Computed values

r2SCAN run on Pd4Sr3Sb4 (Immm), neutral strontium interstitial (Sr_i), 33-atom cell, from the pure elements finished: E_form = 1.17 eV